| Crystal | Functional | Remark | d_min(Nb-Nb) [Å] |
|---|---|---|---|
| Σ5 (430)/(100)[001] asymmetric tilt grain boundary in bcc Nb | r2SCAN | may depend on the cell's size | 2.49 |